VCoNiSi3 [No. 160] | MACE-MPA-0 (machine-learned potential) | bulk modulus: 157 GPa
B2 MgSc [No. 221], (1 1 0) face, 7.6-Å-thick slab | GGA-PBEsol | work function: 3.88 eV
TiO2-II [Pbcn], (010) surface, 8.2 Å film | GGA-PBEsol | electron affinity: 4.52 eV [experimental value: TiO2 (rutile, P42/mnm): electron affinity 3.9 eV (approximate)]
CeB6 [No. 221] | PET-OMat-S (machine-learned potential) | energy of formation: -0.50 eV per atom [experimental value: formation enthalpy -351.46 kJ/mol, or -0.52038 eV/atom (298 K)]